Simulation summary

Pb5S2SeTe2 [I4mm], at 1.5 GPa / r²SCAN / electron effective mass 0.64 electron masses
AlPSSe3 [P1] / PBEsol+D3(BJ) / electron effective mass 0.75 electron masses
C2H6Hg [P2_1/c], under 1 GPa / r2SCAN+D3(BJ) (remark: doubtful) / electron effective mass 1.27 electron masses
Al3AsS3 [Cm] / LDA / electron effective mass 0.40 electron masses
C10H14MgN4O8 [P-1], at 3 GPa / rVV10 (remark: doubtful) / electron effective mass 2.35 electron masses
3R-MoSe2, under uniaxial strain of +2% in the [0001] direction / LDA (VWN) / electron effective mass 0.58 electron masses; vs experiment: MoSe2 (P63/mmc): electron mass 0.8 m_e (monolayer)
Ta2MoO8 [Cmm2], +1.6% biaxial strain in the (100) plane / r²SCAN (remark: doubtful) / electron effective mass 3.65 electron masses
ordered Mg0.25Zn0.75Se0.75Te0.25 [Amm2] / r²SCAN / electron effective mass 0.15 electron masses
ordered Cs0.5K0.5HBr2 [I422] / PBEsol / electron effective mass 0.35 electron masses
ZnHfO3 [R3c] / r²SCAN / electron effective mass 0.41 electron masses
BaSr2Mg3O6 [C2], [100]–[010] shear strain: +3% / HSE12s / electron effective mass 0.43 electron masses
ordered In0.5Ga0.5S0.5Se0.5 [Pmn2_1], +2% (001) biaxial strain, out-of-plane dimension fixed / r²SCAN / electron effective mass 0.43 electron masses
FrAgSnCl2F4 [C2], (001) in-plane biaxial strain of +0.8% / r2SCAN+rVV10 / electron effective mass 0.58 electron masses
ordered Sr0.5Ca0.5Cd2Al2N4 [P1] / SOGGA11 / electron effective mass 0.26 electron masses
CsRbNiC2 [P-6m2] / HISS+SOC / electron effective mass 0.44 electron masses
KAgC2N2 [R-3m] / PBEsol / electron effective mass 0.82 electron masses
LiAgF2 [Pmma] / r²SCAN / electron effective mass 0.50 electron masses
ordered W0.5Mo0.5Se0.5Te1.5 [P-6m2] / r2SCAN+rVV10 / electron effective mass 0.43 electron masses
C4H10Se [P1], (010) in-plane biaxial strain of +1% / TASK (remark: doubtful) / electron effective mass 1.50 electron masses
C18H8N4O2 [C2/m] / r2SCAN+D3(BJ) (remark: doubtful) / electron effective mass 1.46 electron masses
ScSbGa2O6 [R3] / r²SCAN / electron effective mass 0.90 electron masses
fergusonite LuTaO4 [C2/c], (100) in-plane biaxial strain of +2% / r²SCAN (remark: doubtful) / electron effective mass 1.51 electron masses
Li2Ba2AsBi [Ama2] / BEEF-vdW / electron effective mass 0.36 electron masses
PtZnC4N4 [P4_2/mcm], under 3 GPa / MS2 / electron effective mass 1.63 electron masses
MgLiCuGeSTe3 [P1] / rSCAN / electron effective mass 0.40 electron masses
SrC2 [C2/m] / MS2 / electron effective mass 0.53 electron masses
RbKS [Pnma] / SCAN / electron effective mass 0.32 electron masses
Ba2NiF6 [P-3m1] / PBEsol (remark: doubtful) / electron effective mass 4.55 electron masses
YGa5AlN7 [R3m], on the lattice of YSc5AlN7 / PBEsol / electron effective mass 0.24 electron masses
C23H12F3NO6S4 [P-1] / HSE06+D3(BJ) / electron effective mass 4.87 electron masses
Cd2Be3S3Se2 [Imm2] / r²SCAN / electron effective mass 0.23 electron masses
CuAlTe2 [I-42d], -1.5% biaxial strain in the (001) plane / PBEsol / electron effective mass 0.11 electron masses